DFT results

When the (110) surface plane of cubic CuAlGe [F-43m] (8.1 Å film) is calculated with r2SCAN+D3(BJ)-ATM+SOC, the work function is 4.49 eV. When the (100) surface of WPt3 [Pmmn] (9.1 Å film) is calculated with optB88-vdW, the work function is 5.63 eV. When the (100) surface plane of tetragonal UIr2Ge2 [P4/nmm] (6.2 Å film) is calculated with LDA (remark: not the ground state), the work function is 4.26 eV. We ran HSE06 on the (0001) surface plane of rhombohedral Y2Pd6B [R-3m] (4.6 Å film) and found that its work function is 4.14 eV. When the (11-20) surface plane of trigonal GaBAs2 [P3m1] (14.6 Å film) is calculated with PBEsol (remark: doubtful), the work function is 4.30 eV. We ran PBEsol on the (001) surface plane of monoclinic V2Mo5 [C2/m] (6.8 Å film) and found that its work function is 3.84 eV. We ran SG4 on the (11-20) surface plane of rhombohedral Be6NiZn [R-3m] (5.5 Å film) and found that its work function is 4.96 eV. We ran PBEsol on the (110) surface plane of monoclinic Pt2ZnSi2 [C2/m] (12.4 Å film) (remark: doubtful: the cells may differ in a second way, such as a distortion that only some of them made, so their differences needn't come from the stated change) and found that its work function is 4.78 eV.